First-principles data

[scalar-relativistic ωB97M-V] an isolated pair of neutral Al atoms, lowest electronic state found, relative to the separate atoms (remark: not checked against measurements): interaction energy at a separation of 0.8 Å = 106.0 eV, interaction energy at a separation of 0.9 Å = 69.08 eV, interaction energy at a separation of 1 Å = 47.26 eV, interaction energy at a separation of 1.1 Å = 33.59 eV, interaction energy at a separation of 1.2 Å = 24.48 eV, interaction energy at a separation of 1.3 Å = 17.94 eV
[a collision-limit estimate on ωB97M(2)//PBE0-D3(BJ)] gas-phase reaction SbH2F → SbH2 + F (remark: not checked against measurements): log10 of the upper-bound first-order rate constant (s⁻¹) in the high-pressure limit at 200 °C = -30.1, log10 of the upper-bound first-order rate constant (s⁻¹) in the high-pressure limit at 300 °C = -21.9, log10 of the upper-bound first-order rate constant (s⁻¹) in the high-pressure limit at 400 °C = -16.2
[r²SCAN] cubic indium phosphide InP (F4̄3m), pulled along [111] under a steady isostatic pressure of 8 GPa, otherwise free to deform, stress and strain zeroed after pressurization: interatomic distance of the most elongated In-P neighbor pair at 0% strain in tension = 2.478 Å, interatomic distance of the most elongated In-P neighbor pair at 1% strain in tension = 2.485 Å, interatomic distance of the most elongated In-P neighbor pair at 2.5% strain in tension = 2.497 Å, interatomic distance of the most elongated In-P neighbor pair at 5% strain in tension = 2.521 Å, interatomic distance of the most elongated In-P neighbor pair at 7.5% strain in tension = 2.550 Å, interatomic distance of the most elongated In-P neighbor pair at 10% strain in tension = 2.585 Å
[HSE06 ΔSCF on r2SCAN+rVV10 geometries] (0001) face of wurtzite-structure ZnO after hydroxylation, carrying 5.6 OH bridges per nm², surface Zn atom (bonded to 3 O, and to Cl of the adsorbate; 1.3 Å below the adsorbate-free surface's top heavy atom) beside reacted SiCl4 (split into Cl3Si (on O) and Cl (on Zn)), adsorbed at a surface density of 0.92 × 10¹⁴ per cm² (remark: its lab check passed, but had no case like this; the slab has an unscreened polarization field; the slab's own field lowers the top's lines by roughly 0.2 eV against the substrate's; its calibration, in a metal, may not carry over; other products may be lower): Zn 2p3/2 XPS peak position on a binding-energy scale zeroed at the adsorbate-free surface's vacuum level and calibrated with one measured line = 1024.14 eV
[r2SCAN on r2SCAN+rVV10 geometries] amorphous SiO2 with 4.1 Si-CH3 per nm², surface Si atom (bonded to 4 O, and to O of the adsorbate; 3.3 Å below the adsorbate-free surface's top heavy atom) beside intact adsorbed Hf(OMe)4, coverage 0.69 per nm² (remark: one small patch, and a learned potential made the glass): ground-state partial charge on Si from Bader analysis = 3.24 e, Bader charge on Si in the core-hole state, including the charge of the hole = 3.41 e
[LAK on r2SCAN geometries] amorphous In-Zn-O with In:Zn = 5:1, Zn atom (bonded to 5 O; 2.87 Å from the defect) at an O vacancy holding one H (charge +1; as H on metal; the missing O was bonded to 4 In; nearest metals In at 2.2 Å, In at 2.3 Å, In at 2.5 Å, In at 2.7 Å and Zn at 2.9 Å) (remark: such values missed their lab check; a learned potential made the glass; the sign means little, as η is near 1): electric quadrupole interaction constant C_Q(⁶⁷Zn) = 25.4 MHz
[rev-vdW-DF2] Ta(NH₃)I₃ adsorbed on the N termination of epsilon-TaN(101̄1) (remark: some starts fell apart, so it may be short-lived): shortest Ta–N bond length between adsorbate and surface = 2.02 Å, shortest Ta-Ta bond length at the adsorbate/surface interface = 2.62 Å, shortest I–Ta bond length between adsorbate and surface = 2.87 Å, longest intra-adsorbate Ta-I bond length = 3.22 Å, adsorbate Ta–N bond length = 2.29 Å, longest intra-adsorbate N-H bond length = 1.04 Å
[r2SCAN+rVV10 on rescaled rev-vdW-DF2 geometries] single Cl-for-Mo substitution in the uppermost atomic plane of Mo(111), Cl shifts off the site during geometry optimization (remark: the same calculation in rev-vdW-DF2 missed its lab check on pure metals; run without spin, though it may be magnetic; metastable, as the impurity lies lower away from the site): E_f(Cl_Mo) vs. HCl(g) − 0.5 H₂(g) and solid Mo = -1.30 eV, segregation energy relative to the equivalent site 5.2 Å below the surface (negative if this site is favored) = -5.68 eV